Rh7Co2 in P-31m
functional: HSE06
remark: not the ground state
calculated Eg: 0.0 eV